Simulation summary

Mg2RhSi (P63/mmc), neutral Mg vacancy (VMg), 32-atom cell, chemical potentials of the pure elements
functional: HSE06
remark: doubtful: it includes the strain energy of another functional's geometry
formation energy: 1.3 eV

Sr2Zn3Al4Si (P-4m2), neutral native Zn interstitial (Zn_{i}), 30-atom cell, chemical potentials of the pure elements
functional: PBEsol
formation energy: 2.2 eV

Na2LiRhH6 (Fm-3m), neutral Na vacancy, 40-atom cell, from the pure elements
functional: vdW-DF2
remark: doubtful: it includes the strain energy of another functional's geometry
formation energy: 3.7 eV

Hf2ZrS4Se2 (P3m1), neutral native Hf interstitial (Hf_{i}), 36-atom cell, chemical potentials of the pure elements
functional: r²SCAN
remark: doubtful: it includes the strain energy of another functional's geometry
formation energy: -1.4 eV

CuIn (I4/m), neutral He interstitial, 24-atom cell, In-rich
functional: r2SCAN-L
remark: doubtful: it includes the strain energy of another functional's geometry
formation energy: 0.9 eV

Mg3Sc4Cu (P4/mmm), neutral Mg vacancy (VMg) (12-fold site), 32-atom cell, chemical potentials of the pure elements
functional: PET-OMAD-S (machine-learned potential)
formation energy: 1.5 eV

Ba2CuGeSi2 (Fmmm), neutral Ba vacancy (VBa) (next to 2 Cu, 2 Ge and 8 Si), 24-atom cell, chemical potentials of the pure elements
functional: PET-OMAD-S (machine-learned potential)
formation energy: 2.9 eV

Rb2MnHgCl6 (R-3), neutral Cl vacancy (VCl), 30-atom cell, chemical potentials of the pure elements
functional: MACE-MPA-0 (machine-learned potential)
remark: not the ground state
formation energy: 1.3 eV

CaMn2NAs (Cmcm), neutral N vacancy, 30-atom cell, from the pure elements
functional: PBEsol
formation energy: 3.4 eV

Y3RhPd2In2Sn (Cm), neutral Y vacancy (VY) (site 2 of 2), 27-atom cell, chemical potentials of the pure elements
functional: PBEsol
formation energy: 3.4 eV

CaMgTaN3 (P21/m), neutral H interstitial (H_{i}), 24-atom cell, chemical potentials of the pure elements
functional: HSE06
remark: doubtful: it includes the strain energy of another functional's geometry
formation energy: 0.9 eV

NiAgCu2Al6 (Cm), neutral Al vacancy (VAl) (site 4 of 6), 30-atom cell, chemical potentials of the pure elements
functional: PBEsol
formation energy: 0.9 eV

AuNi5Te8 (I-4m2), neutral Te vacancy (VTe) (next to 4 Ni), 28-atom cell, chemical potentials of the pure elements
functional: PBEsol
formation energy: 1.9 eV

cubic perovskite strontium metasilicate, neutral F interstitial (F_{i}), 40-atom cell, chemical potentials of the pure elements
functional: r2SCAN+rVV10
formation energy: 3.5 eV

Zr4NbZn5 (P4/mmm), neutral Zn vacancy (VZn) (site 1 of 3), 40-atom cell, chemical potentials of the pure elements
functional: r2SCAN+SOC
remark: doubtful: it includes the strain energy of another functional's geometry
formation energy: 1.9 eV

AuAg2 (I41/amd), neutral Ag vacancy (VAg) (next to 8 Ag and 4 Au), supercell size: 24 atoms, chemical potential limit: Ag-rich
functional: r2SCAN+SOC
remark: doubtful: it includes the strain energy of another functional's geometry
formation energy: 0.8 eV

ordered Hf0.25Ti0.75Ge0.5Si1.5 (C2), neutral Ge vacancy (VGe) (10-fold site), 36-atom cell, chemical potentials of the pure elements
functional: PBEsol
formation energy: 2.4 eV

Gd6BiO12 (R-3), neutral native O interstitial (O_{i}), 38-atom cell, chemical potentials of the pure elements
functional: PBEsol
formation energy: 0.8 eV

Y6BS5 (C2/m), neutral S vacancy (VS) (site 2 of 3), 36-atom cell, chemical potentials of the pure elements
functional: PBEsol
formation energy: 4.5 eV

Y4Rh3Au (P4/mmm), neutral Au vacancy (VAu), 32-atom cell, chemical potentials of the pure elements
functional: PET-OMAD-S (machine-learned potential)
formation energy: 1.8 eV

BeLa3CrS7 (P63), neutral S vacancy (VS) (site 2 of 3), 24-atom cell, chemical potentials of the pure elements
functional: PBEsol
remark: not the ground state
formation energy: 3.1 eV

ordered GeS0.375Se0.625 (P1), neutral S vacancy (VS) (site 1 of 2), 32-atom cell, chemical potentials of the pure elements
functional: r²SCAN
remark: doubtful: it includes the strain energy of another functional's geometry
formation energy: 2.4 eV

WMo3 (Pm-3n), neutral W vacancy, 32-atom cell, W-rich
functional: PET-MAD-S 1.6 (machine-learned potential)
formation energy: 2.7 eV

Hf8C3N3S2 (P-3m1), neutral Hf vacancy (VHf) (next to 6 N), 48-atom cell, chemical potentials of the pure elements
functional: MS1
remark: doubtful: it includes the strain energy of another functional's geometry
formation energy: 1.8 eV